## Cs2PbO3 (Cmcm), (100) surface
DFT (r2SCAN) results
surface energy: 0.33 J/m2

## LaPr3Al4O12 (#155), (10-11) slab
DFT (r2SCAN) results
surface energy: 1.67 J/m2

## PdAu3 (#139), (111) slab
r2SCAN+rVV10 results
surface energy: 1.56 J/m2

## Ta5Si3N (#193), (10-11) slab
DFT (r2SCAN) results
surface energy: 2.30 J/m2

## Ga2AlAs3 (#119), (001) slab
DFT (r2SCAN) results
surface energy: 0.96 J/m2

## PrRhIn4 (#51), (101) slab
r2SCAN+rVV10 results
surface energy: 1.10 J/m2

## PrNi2Bi2 (P4/nmm), (112) surface, no spin
r2SCAN+rVV10 results
surface energy: 0.96 J/m2

## BiNb2O6F (#74), (010) slab
DFT (r2SCAN) results
remark: perhaps lowered by a distortion
surface energy: 0.56 J/m2

## In2TeS4 (#87), (100) slab
r2SCAN+rVV10 results
surface energy: 0.39 J/m2

## Ca3Zn3Ga2 (#63), (010) slab
DFT (r2SCAN) results
surface energy: 0.63 J/m2

## Dy2RhGa3 (#8), (11-2) slab
DFT (r2SCAN) results
surface energy: 1.22 J/m2

## MgZn3S4 (P-43m), (100) surface
DFT (r2SCAN) results
surface energy: 0.75 J/m2

## Cs8NaAu6 (#148), (11-23) slab
DFT (r2SCAN) results
surface energy: 0.18 J/m2

## face-centered cubic elemental rhodium, (331) slab
DFT (r2SCAN) results
surface energy: 2.60 J/m2

## BaPd3Au2 (#191), (20-21) slab
DFT (r2SCAN) results
surface energy: 1.11 J/m2

## Al2SiSe (I-42d), (101) surface
r2SCAN+rVV10 results
remark: may be polar
surface energy: 1.03 J/m2

## Sc2O (#164), (01-11) slab
DFT (r2SCAN) results
surface energy: 1.11 J/m2

## Zn2SiTe4 (#82), (101) slab
r2SCAN+rVV10 results
remark: may be polar
surface energy: 0.58 J/m2

## Cd3Ti2O7 (#36), (010) slab
DFT (r2SCAN) results
surface energy: 0.83 J/m2

## Cu2Te3 (C2/m), (001) surface
DFT (r2SCAN) results
surface energy: 0.17 J/m2

## Y2InGa2 (#127), (210) slab
DFT (r2SCAN) results
surface energy: 1.22 J/m2

## Ti4TaOs (#156), (10-12) slab
DFT (r2SCAN) results
surface energy: 2.36 J/m2

## Hf3TiO8 (I-42m), (001) surface
r2SCAN+rVV10 results
surface energy: 1.59 J/m2

## Th2Rh2Hg (#127), (201) slab
r2SCAN+rVV10 results
surface energy: 1.38 J/m2

## Sc3Fe (#63), (021) slab
DFT (r2SCAN) results
surface energy: 1.31 J/m2

## CoPdSb2 (#164), (02-21) slab
r2SCAN+rVV10 results
surface energy: 1.27 J/m2

## Sr2Ga3Sn (#69), (011) slab
DFT (r2SCAN) results
surface energy: 0.87 J/m2

## AlHf4N3 (#194), (10-10) slab
DFT (r2SCAN) results
surface energy: 1.90 J/m2

## cubic BaTiO3 (Pm-3m), (210) surface
DFT (r2SCAN) results
surface energy: 1.09 J/m2

## Li3TbTe3 (#148), (11-23) slab
DFT (r2SCAN) results
surface energy: 0.32 J/m2

## Ag5SbS4 (#9), (100) slab
r2SCAN+rVV10 results
surface energy: 0.47 J/m2

## InCrCl6 (#5), (111) slab
DFT (r2SCAN) results
surface energy: 0.21 J/m2